gaseous CrO2(OiPr)2, name: diisopropoxodioxochromium by ωB97M-V//ωB97X-D3(BJ) (remark: the ion is at best metastable) => positive-ion energy change on relaxing from the neutral's geometry -0.56 eV